GFN1-xTB (tight binding) predicts that Ti4CN3 [Pmmm] (remark: without LO-TO splitting) has a highest optical phonon frequency at Γ of 544 cm-1.
AM05 gives BaAlGaO3H2 [#190] (remark: doubtful: it includes the strain energy of another functional's geometry) a ΔHf of -1.73 eV/atom.